First-principles data

Within HSE06-D3(BJ)//r2SCAN+rVV10 with a ωB97M-V cluster correction, the etch step (*Ge)2(*SiF)GeF + F(g) → (*Ge)2GeF2 + *SiF• (F• breaking the Ge-Si dimer bond, from the Ge side) on Si$_{0.5}$Ge$_{0.5}$(100)-(2×1) surface, each dimer atom capped by one F (surface unit cell of 1.22 nm²) (remark: not checked against measurements; one random arrangement of the alloy) is found to have an E(product) − E(separated reactants) of -3.10 eV.
Within HSE06+rVV10 on r2SCAN+rVV10 geometries, one Li atom on free-standing monolayer 1H-MoS2 with two S vacancies, one in each face and as close as they can be (remark: not checked against measurements; the path crosses beside the opening) is found to have a permeation barrier across the sheet, referenced to the landing site of 4.60 eV.
A C atom (in C7H9Ru; bonded to 3 H and C) of the adsorbed product of the step O-H* + Ru(EtCp)(dmpd) → O-Ru(EtCp)* + Hdmpd (dmpd = 2,4-dimethylpentadienyl) on SiO$_{2}$(101) (α-cristobalite, single SiOH: 4.9 nm⁻²) (areal coverage of 0.61 per square nanometer) was studied in r2SCAN ΔSCF on r2SCAN+rVV10 geometries (remark: its lab check passed, but had no case like this; the product may have lower forms), where its C 1s binding energy (referenced to the vacuum level of the adsorbate-free surface, calibrated to one measured line) equals 290.15 eV.
a 5-atom Cu cluster on Rh(111) (unreacted with the surface) was studied in r2SCAN+rVV10 (remark: this method missed its lab check; the slab's magnetism may be an artefact), where its energy of the heaped or upright form less the flat-lying form equals 0.99 eV.
gaseous Si(CH2SiMe3)Cl3⁺ (doublet, cation of: trichloro(trimethylsilylmethyl)silane) was studied in ωB97X-D3(BJ), where its largest Cl-Si-Cl angle (at the central atom) equals 112 degrees.
Within LAK, rock-salt niobium carbide (r²SCAN geometry) is found to have a ρ₀λ figure of merit in the constant-mean-free-path approximation of 7.16 ×10⁻¹⁶ Ω m².
Within ωB97M-V/SMD//B3LYP-D4, the attack of F⁻(aq) that cleaves the In–O linkage in In(OH)$_{2}$(H$_{2}$O)–OSi(OH)$_{3}$ (a molecular model of indium silicate) (3 added explicit waters, c(etchant) = 1 mol/L, via initial addition of the new group to the metal) (remark: this method missed its lab check; the metal has fewer neighbors than in many solids, so may react far more easily than its film; the metal may hold too few waters; ωB97M-V's barriers on metals are below measured ones; forms with a further bridge, which can be much lower, were left out) is found to have a ΔE‡_elec(gas) contribution to ΔG‡ (25 °C) of 48.8 kJ/mol, a continuum solvation contribution to the Gibbs energy of activation at 25 °C of 1.7 kJ/mol, a contribution of the zero-point energy change to the free energy of activation at 25 °C of -13.5 kJ/mol, a thermal enthalpy term in the activation free energy at 25 °C of -2.5 kJ/mol and an entropic contribution (−TΔS‡) to the Gibbs free energy of activation at 25 °C of 4.2 kJ/mol.
Within r2SCAN, an O atom (bonded to 4 Zn; 3.18 Å from the defect) at an O vacancy (charge 0; the missing O was bonded to 2 In and 2 Zn; nearest metals In at 1.7 Å, Zn at 1.8 Å, In at 2.4 Å, Ga at 3.0 Å and Zn at 3.5 Å) in InGaZnO$_{4}$ in the amorphous phase (remark: not checked against measurements; a learned potential made the glass; includes a lasting rearrangement of the glass; with the core hole its sign may differ) is found to have a ΔE$_{B}$(O 1s, initial state) with respect to the pristine-film O average of -0.14 eV and an initial-state ΔBE(O 1s) vs. the same atom without the defect of -0.28 eV.